DFT results

* MgVRh2 (space group P4/mmm): PET-OMat-S (machine-learned potential) (remark: without LO-TO splitting) highest Γ-point phonon frequency 295 cm-1
* monoclinic Hf$_{3}$ZrGeSi (space group C2): SG4 V/N 18.7 Å³ per atom
* SrSiAsP (space group I212121): r2SCAN+D3(BJ) (remark: doubtful) CBM effective mass 0.49 m₀
* MgPbGeO4 (space group Pmc21): r²SCAN density 6.792 g cm⁻³, average nearest-neighbor distance 2.059 Å, lattice constant a 3.216 Å, b 9.997 Å, c lattice constant 5.599 Å, mean bond length between the Mg site and its 7 nearest neighbours 2.320 Å
* cubic TiCu$_{7}$ (space group Fm-3m): MS-B86bl formation energy 0.07 eV/atom
* rhombohedral ordered Cd$_{0.25}$Zn$_{0.75}$Se (space group R3m), -2.4% biaxial strain in the (11-20) plane: HSE (remark: without LO-TO splitting) highest Γ-point phonon frequency 245 cm-1
* VPtGa2 (space group P4/mmm): PET-OMat-S (machine-learned potential) lowest optical-branch frequency at the BZ center (negative for an imaginary mode) 51.20 cm-1
* orthorhombic Sc$_{2}$WN$_{4}$ (space group Fddd): r2SCAN+SOC V/N 12.9 Å³ per atom
* orthorhombic Hf$_{2}$Mo (space group Cmcm), on the lattice of Ta2Mo: r²SCAN lowest optical-branch frequency at the BZ center (negative for an imaginary mode) 77.38 cm-1
* orthorhombic TiPt$_{2}$ (space group Immm): HSEsol lowest optical-branch frequency at the BZ center (negative for an imaginary mode) 95.84 cm-1
* cubic VF$_{3}$ (vanadium(III) fluoride) (space group Pm-3m): GGA-PBEsol electronic density of states near the Fermi level (within about 0.2 eV) 0.716 states/eV per atom, mean carrier speed at the Fermi energy 1.987 10⁵ m/s, spin polarisation in the vicinity of the Fermi level 100 %, maximum spin magnetic moment on a single atom 1.609 μB
* rhombohedral AuIn$_{2}$Ga (space group R3m): r²SCAN V/N 23.4 Å³ per atom